formula, symmetry, system, method, remark, highest optical phonon frequency at Γ [1/cm]
Fr2CuAgTiSe4, C222, -, r2SCAN+D3(BJ)-ATM, without LO-TO splitting, 336
Mn2Ge, #194, under biaxial strain of -1% in the (0001) plane, SevenNet-0 (machine-learned potential), without LO-TO splitting, 240
Zr2N2O, I4/mmm, -, PET-MAD-S 1.6 (machine-learned potential), without LO-TO splitting, 729
LiBa2CuAs2, P-6m2, -, PET-MAD-S 1.6+D3(BJ) (machine-learned potential), without LO-TO splitting, 396
Ca2Sb2O7, C2/m, -, r2SCAN meta-GGA, without LO-TO splitting, 851
ScZrRh2, P4/mmm, -, GGA-PBEsol, without LO-TO splitting, 272
YZnSn2, P4/nmm, -, HISS, without LO-TO splitting, 187
ordered MgS0.8Te0.2, #119, -, SG4, without LO-TO splitting, 380
Ta2NbV3Mn6, #65, -, PET-OMat-S (machine-learned potential), without LO-TO splitting, 334
Ba2AgO2F, R-3m, -, HSE06 hybrid DFT, without LO-TO splitting, 534
CaAg3Ga2, #65, under biaxial strain of +1% in the (001) plane, MACE-MPA-0 (machine-learned potential), without LO-TO splitting, 178
NiAs-type MgTe, P63/mmc, +1% biaxial strain in the (0001) plane, AM05, without LO-TO splitting, 303